Relaxed structures from a DFT study of the reaction La-O + HCl → La-Cl + H-O of one molecule with one La-O bond in amorphous La2O3

They can include metastable forms, forms that only their symmetry keeps from distorting, and reference structures, such as a clean host or a free molecule. Many lattices were held, and may come from another functional. Learned potentials proposed many of the starting structures, and made any amorphous part.

A cell of the film with the gas or its products, at a minimum along the reaction's path (1 Cl, 1 H, 42 La and 63 O atoms), relaxed in r2SCAN+rVV10:
107
Lattice="12.0171 0.1609 -0.1088 0.163 12.4948 -0.0899 -0.1072 -0.0915 12.3697" pbc="T T T"
O 11.33 2.534 -0.053
O 3.186 10.377 0.093
O 12.14 11.927 0.139
O 6.046 12.278 0.106
O 5.238 2.886 0.255
O 9.128 12.436 0.313
O 2.692 0.847 0.354
O 5.076 6.182 0.528
O 6.486 8.923 0.628
O 9.827 9.154 0.586
La 3.43 7.913 0.707
O 8.184 2.983 0.954
La 11.619 7.245 0.97
O 8.241 6.153 1.178
O 11.143 4.892 1.562
La 10.674 10.922 1.841
La 1.932 11.712 1.808
La 5.467 10.729 1.944
La 6.557 4.46 1.981
La 4.136 1.895 2.116
O 0.698 9.594 2.111
La 11.774 2.46 2.193
O 1.789 6.839 2.2
La 8.33 8.288 2.277
La 8.229 1.029 2.434
O 7.845 10.815 2.371
O 3.883 8.887 2.724
O 4.431 4.153 2.868
O 6.337 2.101 3.008
O 2.006 2.541 2.96
O 10.434 7.456 3.115
O 3.851 12.287 3.174
O 11.959 0.262 3.269
La 2.465 4.976 3.399
O 9.937 2.423 3.519
La 10.066 5.001 3.634
La 1.779 8.537 3.885
O 10.155 10.483 4.139
O 7.724 4.76 4.156
O 5.684 10.408 4.214
O 0.311 4.204 4.549
O 7.617 8.146 4.517
O 8.119 0.494 4.698
La 5.027 8.258 4.767
O 3.235 6.587 4.948
La 7.837 10.716 4.927
La 10.47 0.195 5.292
La 1.413 2.162 5.3
La 6.957 2.636 5.274
La 10.364 8.436 5.288
La 4.334 11.763 5.533
O 3.207 9.597 5.718
O 10.194 6.096 5.753
O 0.542 7.836 5.797
La 7.747 6.159 6.126
O 5.458 1.192 6.498
O 2.582 3.774 6.493
La 0.542 5.555 6.503
O 11.647 1.752 6.637
O 2.539 0.658 6.691
O 6.144 4.436 6.674
O 9.214 11.627 6.803
O 5.74 7.389 6.877
O 12.052 10.85 6.923
O 6.294 10.829 6.955
La 4.074 5.647 7.157
O 8.296 2.322 7.272
O 8.858 8.441 7.316
La 1.715 9.021 7.587
La 7.268 0.257 8.004
La 3.94 2.158 8.018
O 2.061 6.655 8.033
La 10.361 3.125 8.213
O 8.581 5.326 8.262
La 6.657 9.006 8.296
La 0.904 0.021 8.388
O 11.572 5.179 8.442
La 10.208 10.349 8.38
La 6.99 3.798 8.871
O 4.524 4.24 9.009
La 9.833 7 9.148
O 11.833 8.527 9.102
O 2.314 10.624 9.425
O 5.868 1.548 9.526
O 11.807 1.881 9.545
O 2.696 1.125 9.736
O 11.583 11.549 9.724
O 8.556 11.636 9.776
Cl 4.404 7.437 10.023
La 1.007 6.13 10.116
O 8.912 2.58 10.232
O 8.05 8.362 10.155
O 5.714 10.299 10.196
H 5.219 9.551 10.582
La 3.955 11.916 10.946
La 10.284 0.606 11.074
O 6.881 4.668 11.059
La 0.862 9.915 11.131
O 10.731 6.175 11.194
La 1.334 2.242 11.343
O 2.044 4.411 11.303
La 4.372 4.487 11.318
La 6.875 1.64 11.656
La 6.928 6.905 11.724
La 7.814 10.47 11.74
O 1.287 7.689 11.854
La 9.561 4.229 12.088

A cell of the film after the reaction (1 Cl, 1 H, 42 La and 63 O atoms), relaxed in r2SCAN+rVV10:
107
Lattice="12.3345 0.0095 0.8775 -0.0024 11.913 -0.1963 0.8781 -0.1907 12.3965" pbc="T T T"
O 1.296 3.683 0.149
O 8.06 3.455 0.673
O 3.304 9.029 0.695
O 11.085 7.677 0.804
La 5.283 7.79 0.765
La 11.376 10.182 0.841
La 1.195 1.435 0.929
O 5.144 3.517 0.943
La 3.097 4.79 0.959
O 1.383 6.524 1.031
O 5.659 0.428 1.405
O 9.118 5.987 1.745
O 2.866 0.288 1.937
O 0.322 9.772 1.944
La 9.63 2.245 2.03
La 11.595 5.45 1.996
La 7.395 10.953 2.047
O 9.421 9.541 2.162
La 6.865 4.741 2.273
La 1.891 8.139 2.515
O 4.14 6.61 2.607
O 6.687 8.552 2.685
O 2.364 3.278 2.856
La 4.514 1.791 3.036
O 9.111 0.344 3.361
O 11.055 3.625 3.431
La 8.867 7.652 3.518
O 12.286 0.68 3.595
O 8.169 3.207 3.615
La 1.836 11.273 3.765
O 5.217 3.957 3.965
O 10.868 6.479 4.114
La 10.737 10.796 4.101
O 6.29 0.191 4.219
La 2.985 4.942 4.533
O 7.273 6.143 4.547
O 1.569 6.994 4.53
La 5.342 7.879 4.463
O 3.474 9.51 4.652
O 3.47 0.81 4.908
La 12.453 2.567 5.029
La 9.579 4.599 5.126
La 8.029 1.299 5.254
O 9.496 9.025 5.269
O 0.765 0.763 5.588
O 1.286 3.857 5.673
O 12.498 9.906 5.757
La 5.006 11.282 5.801
La 6.11 4.644 6.035
O 4.2 6.5 6.045
La 11.484 7.728 6.112
O 9.811 11.83 6.057
La 2.302 8.198 6.446
O 6.133 9.199 6.396
O 10.783 3.21 6.606
O 7.904 3.342 6.577
O 4.093 3.652 6.624
La 2.412 1.88 6.873
O 10.137 5.987 7.023
La 8.427 10.149 7.027
O 6.887 0.277 7.263
La 11.811 11.305 7.657
O 1.113 9.834 7.766
O 3.794 0.128 7.923
O 12.795 6.879 8.069
O 10.482 9.087 8.092
La 12.085 4.573 8.16
La 3.546 5.178 8.307
O 1.746 3.693 8.374
La 9.049 2.513 8.493
O 6.167 6.071 8.56
La 5.461 8.375 8.553
La 8.811 6.766 8.698
O 3.258 7.484 8.682
O 0.905 0.831 8.751
O 7.685 8.914 9.029
La 5.434 1.179 9.304
O 9.889 0.257 9.394
La 2.302 11.024 9.497
O 8.671 4.69 9.627
O 10.922 3.116 9.808
O 4.281 3.498 9.864
La 12.033 8.31 9.864
O 7.183 2.508 10.019
Cl 0.961 5.677 10.343
O 4.286 9.604 10.27
La 2.054 2.737 10.402
O 10.276 6.797 10.539
La 6.452 4.755 10.56
La 8.644 10.548 10.561
O 1.276 9.17 10.667
O 6.57 -0.136 10.841
O 3.589 0.722 11.103
La 11.348 1.121 11.097
La 3.057 7.754 11.203
O 10.64 9.573 11.414
La 10.15 4.559 11.543
O 4.812 6.197 11.627
La 4.94 10.963 12.204
La 7.45 1.685 12.256
O 7.736 6.047 12.29
O 7.652 9.372 12.411
O 13.061 0.176 12.537
H 12.572 7.259 12.483
O 9.435 0.354 12.649
O 11.75 3.035 12.601
La 9.549 7.739 12.592

A cell of the film after the gas was taken out (42 La and 63 O atoms), relaxed in r2SCAN+rVV10:
105
Lattice="12.3345 0.0095 0.8775 -0.0024 11.913 -0.1963 0.8781 -0.1907 12.3965" pbc="T T T"
O 1.352 3.804 0.096
O 8.144 3.475 0.608
O 3.288 9.046 0.732
O 5.189 3.593 0.788
La 5.298 7.842 0.794
La 11.353 10.369 0.849
La 1.268 1.543 0.995
La 3.141 4.853 1.04
O 1.374 6.605 0.993
O 5.704 0.44 1.419
La 11.604 5.492 1.806
O 9.077 6.047 1.854
O 0.249 9.69 1.908
O 2.903 0.305 1.97
La 9.688 2.258 1.992
La 7.429 10.935 2.044
O 9.474 9.433 2.109
La 6.918 4.753 2.186
O 4.085 6.661 2.637
La 1.862 8.154 2.574
O 2.341 3.246 2.836
O 6.629 8.649 2.762
La 4.552 1.77 3.059
O 9.184 0.315 3.33
O 11.094 3.603 3.38
O 12.354 0.633 3.608
O 8.185 3.188 3.567
La 8.809 7.675 3.584
La 1.866 11.297 3.816
O 5.182 3.969 3.877
O 10.844 6.539 4.143
La 10.773 10.757 4.126
O 6.317 0.223 4.231
La 5.29 7.89 4.508
La 2.932 4.924 4.574
O 7.218 6.144 4.554
O 1.537 6.965 4.589
O 3.44 9.52 4.703
O 3.483 0.84 4.951
La 9.607 4.626 5.042
La 12.405 2.52 5.051
La 8.095 1.299 5.236
O 9.475 9.059 5.303
O 0.787 0.752 5.647
O 1.266 3.786 5.715
O 12.531 9.889 5.775
La 5.029 11.3 5.825
La 6.093 4.577 5.922
O 4.147 6.5 6.09
La 11.442 7.734 6.15
O 9.849 -0.076 6.256
O 6.086 9.208 6.44
O 7.887 3.347 6.537
La 2.245 8.193 6.508
O 10.745 3.201 6.55
O 4.022 3.664 6.552
La 2.405 1.897 6.915
O 10.129 5.959 6.987
La 8.414 10.178 7.058
O 6.903 0.312 7.267
La 11.793 11.253 7.71
O 3.798 0.12 7.946
O 1.086 9.815 7.87
La 12.047 4.597 8.122
O 12.736 6.887 8.134
O 10.445 9.183 8.099
La 3.663 5.209 8.309
La 9.017 2.562 8.485
O 1.681 4.013 8.583
La 8.679 6.762 8.596
La 5.404 8.415 8.623
O 6.109 6.12 8.653
O 0.969 0.93 8.807
O 3.136 7.441 8.808
O 7.615 8.961 9.029
La 5.469 1.149 9.329
O 9.911 0.291 9.435
La 2.306 11.031 9.538
O 8.62 4.704 9.604
O 10.92 3.186 9.767
O 4.331 3.412 9.773
O 7.202 2.489 10.035
La 12.062 8.178 10.045
O 4.244 9.62 10.311
La 2.113 2.756 10.407
O 10.028 6.955 10.362
La 8.716 10.48 10.57
La 6.47 4.73 10.652
O 6.62 11.744 10.674
O 1.27 9.256 10.802
La 11.36 1.23 11.076
O 3.605 0.715 11.167
La 2.97 7.744 11.311
La 10.247 4.682 11.497
O 10.721 9.55 11.49
O 4.796 6.203 11.675
La 7.528 1.658 12.241
O 11.931 6.492 12.248
La 4.947 10.976 12.228
O 7.733 6.056 12.392
O 7.722 9.347 12.436
O 13.028 0.328 12.619
O 11.816 3.178 12.561
La 9.653 7.656 12.6
O 9.518 0.335 12.656

A cell of the film after the reaction (1 Cl, 1 H, 42 La and 63 O atoms), relaxed in r2SCAN+rVV10:
107
Lattice="12.3345 0.0095 0.8775 -0.0024 11.913 -0.1963 0.8781 -0.1907 12.3965" pbc="T T T"
O 1.367 3.597 0.131
La 3.934 11.258 0.294
La 4.586 7.896 0.399
O 7.907 3.661 0.505
O 5.081 3.53 0.715
O 10.806 3.286 0.824
La 11.096 10.187 0.788
O 1.025 6.572 0.983
La 0.976 1.457 1.082
La 3.094 4.72 1.187
O 8.997 6.257 1.497
O 5.825 0.334 1.554
O 3.443 9.576 1.796
O 0.193 9.871 1.775
La 6.743 5.037 1.942
O 9.188 9.407 2.019
La 9.154 2.279 2.122
O 2.93 0.725 2.175
O 6.486 8.2 2.21
La 11.746 4.904 2.444
O 3.751 6.682 2.463
La 1.649 8.228 2.51
La 7.178 10.691 2.599
O 1.113 3.873 2.921
La 4.833 1.721 3.214
O 9.041 0.233 3.376
La 8.814 7.601 3.502
O 7.302 3.066 3.572
O 4.463 4.009 3.567
O 10.432 3.313 3.913
La 2.022 11.341 3.863
O 12.454 0.751 3.958
La 5.232 7.779 4.13
La 10.888 10.892 4.067
O 7.078 6.042 4.238
O 10.789 6.295 4.176
O 6.305 0.334 4.398
La 2.557 5.097 4.487
O 1.48 7.151 4.598
O 6.868 9.526 4.707
O 3.54 9.527 4.884
O 0.375 9.835 4.877
O 9.861 9.065 4.988
O 3.642 0.702 5.12
La 8.186 1.223 5.416
La 12.237 2.588 5.44
La 6.006 4.205 5.355
La 9.381 4.793 5.466
O 0.933 0.799 5.811
O 4.299 5.893 5.84
La 5.142 11.036 5.849
O 1.544 3.654 5.984
La 11.424 7.714 6.128
O 10.014 -0.073 6.278
La 2.245 8.382 6.508
O 7.964 3.223 6.674
O 9.2 6.79 6.682
La 8.505 9.816 6.716
La 2.62 1.841 7.022
O 4.806 2.933 6.958
O 10.913 3.918 7.012
O 7.16 -0.063 7.197
Cl 5.471 8.35 7.161
La 11.877 11.255 7.68
O 1.179 9.879 7.949
O 10.555 9.309 8.007
O 12.629 7 8.057
La 4.336 5.109 8.167
O 4.308 11.488 8.238
La 5.951 1.404 8.716
La 9.467 2.819 8.666
O 2.367 4 8.679
O 2.97 7.181 8.672
La 12.675 4.774 8.756
La 8.409 6.846 8.826
H 3.745 7.724 8.899
O 7.887 9.265 8.979
O 1.469 1.051 9.125
O 6.268 5.962 9.072
O 10.427 0.552 9.455
La 5.755 9.79 9.646
O 4.889 3.248 9.816
O 8.849 4.733 9.792
La 2.291 10.901 9.83
La 11.813 8.234 9.94
O 7.626 2.288 9.988
O 11.318 3.394 10.081
La 8.983 10.97 10.313
La 2.824 2.634 10.484
O 6.518 -0.136 10.684
O 9.888 7.057 10.671
La 6.633 4.537 10.837
O 1.011 8.967 10.787
O 12.605 6.056 10.986
O 4.039 9.146 11.047
La 2.204 6.93 11.079
La 11.652 1.447 11.307
O 10.447 9.67 11.407
O 3.372 0.521 11.605
La 10.413 4.938 11.701
O 4.336 5.82 11.678
O 6.968 9.292 11.875
La 7.425 1.61 12.222
O 9.595 0.639 12.413
O 7.279 6.191 12.373
La 8.878 8.027 12.538
O 12.931 0.065 12.736

A cell of the film with the gas or its products, at a minimum along the reaction's path (1 Cl, 1 H, 42 La and 63 O atoms), relaxed in r2SCAN+rVV10:
107
Lattice="12.3345 0.0095 0.8775 -0.0024 11.913 -0.1963 0.8781 -0.1907 12.3965" pbc="T T T"
La 4.075 11.237 0.136
O 5.036 3.537 0.387
O 8.016 3.58 0.628
O 10.916 3.057 0.924
O 1.06 6.528 0.851
La 11.425 9.999 0.875
La 0.933 1.506 1.069
La 3.015 4.692 1.127
O 5.749 0.487 1.582
O 9.543 6.203 1.613
O 3.804 9.365 1.618
La 6.453 4.869 1.821
O 4.069 6.658 1.984
O 0.37 9.872 1.999
O 2.856 0.696 2.099
O 9.479 9.411 2.241
La 9.211 2.345 2.321
La 1.858 8.164 2.318
La 7.42 10.948 2.29
La 11.621 5.088 2.527
O 1.154 3.928 2.925
La 4.775 1.694 3.311
O 4.416 4.095 3.315
O 9.082 0.35 3.611
O 7.117 3.038 3.617
O 6.764 6.265 3.618
La 8.815 7.604 3.655
O 6.871 9.201 3.716
La 5.01 8.006 3.767
La 1.886 11.34 3.847
O 12.267 0.754 3.852
O 10.407 3.49 4.029
La 10.789 10.816 4.203
O 6.319 0.222 4.395
O 10.775 6.354 4.428
O 1.636 7.152 4.413
La 2.595 4.984 4.6
O 3.319 9.634 4.583
O 3.611 0.715 5.182
La 6.102 4.475 5.209
O 9.751 8.983 5.281
La 12.182 2.528 5.377
La 8.025 1.248 5.555
O 0.912 0.823 5.796
O 4.352 6.406 5.784
La 5.071 10.912 5.804
La 9.583 4.758 5.855
O 12.535 10.002 5.904
O 1.311 3.699 5.999
O 4.175 3.64 6.189
H 4.784 7.285 6.19
La 11.639 7.751 6.208
Cl 7.563 6.953 6.3
O 9.915 11.819 6.263
O 5.071 8.667 6.526
O 7.776 3.39 6.611
La 2.442 8.418 6.561
La 2.593 1.937 6.908
La 8.6 9.95 7.039
O 10.777 3.277 7.121
O 0.691 6.977 7.178
O 6.986 -0.072 7.301
O 10.425 6.102 7.558
La 11.902 11.336 7.834
O 1.098 9.837 7.985
La 4.194 5.175 8.088
O 4.163 11.005 8.081
O 10.494 9.311 8.224
O 3.332 7.338 8.635
La 12.362 4.757 8.664
La 9.282 2.517 8.812
O 2.21 4.313 8.779
La 5.323 8.634 8.872
O 1.364 0.968 8.99
La 8.576 6.698 8.976
O 6.166 6.267 9.123
O 7.681 9.029 9.083
La 5.668 0.768 9.28
O 4.696 3.05 9.29
O 10.11 0.339 9.734
La 2.407 10.77 9.74
O 8.732 4.57 9.89
La 11.899 8.171 9.922
O 7.331 2.216 10.056
O 11.159 3.126 10.192
La 2.655 2.597 10.295
La 8.787 10.51 10.621
La 6.416 4.412 10.651
O 9.941 7.002 10.747
La 2.208 6.585 10.757
O 1.201 8.74 10.787
O 6.672 11.586 10.847
O 12.455 5.903 10.897
O 3.789 0.548 11.029
O 4.372 9.228 10.963
La 11.544 1.183 11.455
O 4.36 5.672 11.456
O 10.66 9.519 11.601
La 10.411 4.747 11.729
O 0.859 -0.1 11.811
La 7.582 1.574 12.283
O 2.3 3.325 12.391
O 7.468 6.182 12.365
La 5.605 7.656 12.395
O 7.575 9.31 12.634
O 9.607 0.434 12.847
La 9.302 7.793 12.751

A cell of the film with the gas or its products, at a minimum along the reaction's path (1 Cl, 1 H, 42 La and 63 O atoms), relaxed in r2SCAN+rVV10:
107
Lattice="12.0258 0.2305 0.2286 0.2256 12.416 -0.3189 0.2432 -0.3298 12.134" pbc="T T T"
O 0.122 3.015 0.01
O 5.52 1.623 0.144
La 6.431 10.194 0.3
O 9.899 1.181 0.435
O 1.618 6.468 0.432
O 4.475 8.794 0.378
La 2.074 8.831 0.477
La 10.468 9.992 0.647
O 7.751 3.259 0.771
O 9.54 5.357 0.827
O 6.637 5.889 0.876
La 0.072 0.659 1.022
La 3.691 0.441 1.095
La 7.638 1.121 1.334
O 8.369 9.2 1.309
La 2.009 3.777 1.588
La 11.38 6.508 1.601
La 4.998 7.052 1.97
O 2.357 11.398 2.043
O 5.664 11.759 1.989
O 11.908 8.762 2.188
O 11.194 11.639 2.215
La 8.018 4.818 2.678
O 3.463 5.383 2.676
O 2.789 8.481 2.778
O 3.42 2.191 2.854
O 0.177 1.864 3.023
O 0.656 4.997 2.984
O 6.046 8.789 3.177
O 8.227 12.46 3.325
La 0.669 10.213 3.359
La 4.215 10.242 3.455
La 8.078 10.056 3.555
O 9.949 6.286 3.651
O 6.479 2.955 3.931
La 1.821 6.759 3.928
O 9.257 3.053 4.011
O 6.116 5.984 3.963
La 10.238 0.749 4.194
La 5.666 0.768 4.301
La 4.551 4.218 4.363
La 1.905 1.317 4.663
La 11.162 4.23 4.678
O 10.281 10.409 4.832
O 6.341 10.965 4.947
O 0.461 12.079 4.942
O 3.84 12.184 4.872
O 0.774 8.691 5.33
La 10.378 7.853 5.449
La 6.116 7.819 5.548
O 4.058 9.11 5.593
O 3.065 6.051 5.732
O 8.155 8.919 5.777
O 3.375 2.873 5.906
O 0.488 2.705 6.005
La 7.978 2.919 5.981
O 11.849 5.98 6.079
H 6.257 5.034 6.187
Cl 8.3 5.942 6.332
O 9.402 1.031 6.353
La 8.172 11.663 6.411
O 6.367 1.145 6.602
O 5.876 4.313 6.721
La 11.7 10.84 6.803
La 4.747 11.142 6.84
La 1.752 4.463 6.939
O 9.903 3.752 7.046
La 2.483 8.152 7.086
La 11.013 1.917 7.941
La 4.63 2.409 7.855
O 6.038 7.517 7.947
O 10.407 7.945 7.906
O 9.756 11.077 8.013
O 0.984 9.652 8.18
O 6.795 10.899 8.188
La 10.662 5.508 8.315
O 3.724 9.73 8.325
O 1.129 6.237 8.553
La 8.439 9.028 8.671
O 2.859 3.658 8.808
O 3.893 0.412 8.867
La 6.64 5.436 8.864
O 0.332 0.19 9.223
O 11.742 3.634 9.448
O 6.112 3.113 9.609
La 2.287 11.064 9.692
O 9.477 1.61 9.767
O 8.795 5.621 9.813
La 4.926 8.427 9.925
La 11.995 8.358 9.863
La 6.045 0.103 10.226
La 1.641 2.185 10.234
La 10.265 11.958 10.187
O 4.966 5.94 10.336
O 2.582 8.013 10.332
La 2.675 5.553 10.443
O 9.978 9.565 10.4
O 7.211 8.355 10.628
O 4.957 10.985 11.018
O 0.647 10.142 11.305
O 7.992 11.662 11.357
La 10.09 3.118 11.518
O 2.174 0.393 11.714
O 3.367 3.488 11.71
La 5.785 3.592 11.817
La 8.631 6.804 11.831
O 10.989 7.443 11.838

A cell of the film after the reaction (1 Cl, 1 H, 42 La and 63 O atoms), relaxed in r2SCAN+rVV10:
107
Lattice="12.0258 0.2305 0.2286 0.2256 12.416 -0.3189 0.2432 -0.3298 12.134" pbc="T T T"
O 0.133 3.01 0.028
O 5.523 1.619 0.144
La 6.445 10.187 0.311
O 1.642 6.463 0.448
O 4.455 8.813 0.391
O 9.909 1.164 0.455
La 2.062 8.831 0.496
La 10.469 9.993 0.683
O 7.766 3.254 0.762
O 9.568 5.365 0.788
O 6.651 5.895 0.78
La 0.083 0.639 1.036
La 3.698 0.423 1.101
La 7.64 1.117 1.346
O 8.371 9.174 1.314
La 2.024 3.778 1.586
La 11.402 6.502 1.61
La 5.014 7.026 1.919
O 2.352 11.368 2.029
O 5.655 11.736 2.002
O 11.887 8.755 2.235
O 11.209 11.634 2.244
La 8.045 4.833 2.641
O 3.48 5.374 2.683
O 2.773 8.455 2.794
O 3.429 2.177 2.852
O 0.173 1.861 3.043
O 0.691 5.007 3.002
O 6.031 8.756 3.197
O 8.23 12.444 3.313
La 0.681 10.208 3.381
La 4.216 10.202 3.463
O 9.958 6.25 3.632
La 8.055 10.024 3.582
O 6.16 5.938 3.802
O 6.504 2.917 3.941
O 9.25 3.069 4.04
La 1.879 6.729 3.977
La 10.222 0.755 4.205
La 5.661 0.743 4.31
La 4.603 4.178 4.319
La 1.904 1.303 4.677
La 11.179 4.219 4.676
O 10.256 10.395 4.866
O 3.825 12.144 4.88
O 6.354 10.993 4.963
O 0.433 12.08 4.959
O 0.793 8.688 5.34
La 10.378 7.844 5.42
La 6.102 7.671 5.527
O 4.076 9.055 5.599
O 8.117 8.841 5.712
O 3.229 6.005 5.801
O 3.387 2.853 5.892
O 0.498 2.696 6.02
La 7.948 3 5.98
O 11.925 5.987 6.046
O 9.357 1.092 6.349
Cl 8.313 5.922 6.334
La 8.171 11.713 6.425
O 6.373 1.205 6.597
H 4.817 5.12 6.718
O 5.615 4.542 6.779
La 11.683 10.816 6.81
La 4.753 11.091 6.841
La 1.77 4.441 6.934
O 9.925 3.768 7.039
La 2.47 8.147 7.104
La 4.621 2.385 7.868
O 10.426 7.979 7.853
La 10.991 1.916 7.951
O 6.096 7.578 7.961
O 9.745 11.087 8.019
O 0.979 9.659 8.193
O 6.8 10.907 8.185
La 10.688 5.527 8.292
O 3.705 9.71 8.328
O 1.137 6.241 8.542
La 8.412 8.995 8.64
O 2.847 3.644 8.809
La 6.648 5.48 8.842
O 3.903 0.373 8.875
O 0.34 0.206 9.235
O 11.725 3.633 9.466
O 6.14 3.132 9.574
O 8.826 5.733 9.744
La 2.277 11.072 9.693
O 9.477 1.584 9.784
La 4.913 8.438 9.943
La 11.977 8.372 9.867
La 6.05 0.08 10.231
La 1.631 2.182 10.242
La 10.26 11.925 10.207
O 4.93 5.974 10.282
La 2.66 5.561 10.442
O 2.552 8.032 10.354
O 9.942 9.521 10.402
O 7.194 8.363 10.636
O 4.968 10.975 11.021
O 0.595 10.185 11.299
O 8.001 11.653 11.379
La 10.111 3.095 11.529
O 2.182 0.391 11.722
O 3.383 3.502 11.707
La 5.804 3.582 11.784
La 8.669 6.834 11.801
O 11.044 7.469 11.863
